Calculated properties

Calculations on a gain peak (mostly the O-H stretch of OH bonded to Si) in the infrared difference spectrum (after less before, reacting groups only, field normal to the surface, 20 cm-1 line width) of the step O-HfCl3* + glycol → O-HfCl2(OCH2CH2OH)* + HCl (earlier: HfCl4 binds at O-H and loses Cl as HCl) on α-cristobalite SiO2(101) surface with 4.9 single silanol groups per nm² (A_cell = 1.6 nm²) with r2SCAN+rVV10 (remark: not checked against measurements; the product may have lower forms) yield an IR intensity gained per cell (single-line equivalent at equal height) of 6.6 km/mol.
Calculations on a gain peak (mostly the symmetric C-H stretch of CH2 bonded to C and S) in the infrared difference spectrum (after less before, reacting groups only, field normal to the surface, 20 cm-1 line width) of the step EtSH → SEt* + H* (EtSH dissociates at a bond to H) on bare Mo(110) (1.1 nm² cell) with r2SCAN+rVV10 (remark: not checked against measurements; the product may have lower forms) yield an IR intensity gained per cell (single-line equivalent at equal height) of 1.6 km/mol.